Calculated properties

Within revPBE, wurtzite SiGe (space group P6_3mc) (remark: doubtful: it includes the strain energy of another functional's geometry) is found to have a total energy with respect to the I-4m2 structure of -326.2 meV per atom.